Calculated properties

Q: What does r2SCAN-D4//ωB97X-D3(BJ) give for the gas-phase dissociative electron attachment e⁻ + MgCp(NHMe) → MgCp⁻ + NHMe (remark: not checked against measurements)?
A: The reaction threshold energy from thermochemistry at 0 K is 2.14 eV.

Task: estimate the B2GP-PLYP-D3(BJ)//ωB97X-D3(BJ) result for gas-phase negative ion formation via e⁻ + SeO2Br2 → SeO2Br + Br⁻ (remark: not checked against measurements).
Answer: reaction threshold energy from thermochemistry at 0 K -1.79 eV

Q: What does ωB97M-V//ωB97X-D3(BJ) give for the gas-phase dissociative ionization e⁻ + RuClBr2 → RuBr2⁺ + Cl + 2 e⁻ (remark: not checked against measurements; a ground state's spin is unsure)?
A: The reaction threshold energy from thermochemistry at 0 K is 11.80 eV.

Q: What does r2SCAN-D4//ωB97X-D3(BJ) give for the gas-phase dissociative ionization e⁻ + Ru(iPrCp) → Ru + iPrCp⁺ (rearranged) + 2 e⁻ (remark: not checked against measurements; an atom's spin-orbit lowering may be too small)?
A: The reaction threshold energy from thermochemistry at 0 K is 10.16 eV.

Q: What does B2GP-PLYP-D3(BJ)//ωB97X-D3(BJ) give for electron-impact cracking of GeClI gas to GeI⁺ + Cl + 2e⁻ (remark: not checked against measurements)?
A: The reaction threshold energy from thermochemistry at 0 K is 11.06 eV.

Task: estimate the B2GP-PLYP-D3(BJ)//ωB97X-D3(BJ) result for the gas-phase dissociative ionization e⁻ + MoCp2H2 → MoCpH2 + Cp⁺ + 2 e⁻ (remark: not checked against measurements).
Answer: reaction threshold energy from thermochemistry at 0 K 13.66 eV

Task: estimate the PBE0-D3(BJ)//ωB97X-D3(BJ) result for the gas-phase dissociative ionization e⁻ + In(OiPr)2 → In(OiPr) + OiPr⁺ (rearranged) + 2 e⁻ (remark: not checked against measurements).
Answer: reaction threshold energy from thermochemistry at 0 K 6.86 eV

Task: estimate the CCSD(T)//ωB97X-D3(BJ) result for the gas-phase dissociative ionization e⁻ + OiPr → MeCHO⁺ + CH3 + 2 e⁻ (parent molecule: isopropoxyl radical) (remark: not checked against measurements).
Answer: reaction threshold energy from thermochemistry at 0 K 10.40 eV

Q: What does ωB97M-V//ωB97X-D3(BJ) give for the gas-phase ion-pair formation e⁻ + SiMe3 → SiMe2⁺ + CH3⁻ + e⁻ (remark: not checked against measurements)?
A: The reaction threshold energy from thermochemistry at 0 K is 10.27 eV.

Q: What does B2GP-PLYP-D3(BJ)//ωB97X-D3(BJ) give for the gas-phase ion-pair formation e⁻ + NbMe → Nb⁺ + CH3⁻ + e⁻ (remark: not checked against measurements; an atom's spin-orbit lowering may be too small)?
A: The reaction threshold energy from thermochemistry at 0 K is 9.27 eV.

Q: What does PBE0-D3(BJ)//ωB97X-D3(BJ) give for the gas-phase dissociative electron attachment e⁻ + HfCpF3 → HfCpF2 + F⁻ (remark: not checked against measurements)?
A: The reaction threshold energy from thermochemistry at 0 K is 3.35 eV.

Q: What does r2SCAN-D4//ωB97X-D3(BJ) give for the gas-phase dissociative ionization e⁻ + Si(OH)(OEt) → Si(OH)⁺ + OEt + 2 e⁻ (remark: not checked against measurements; a structure keeps a stray imaginary mode)?
A: The reaction threshold energy from thermochemistry at 0 K is 11.35 eV.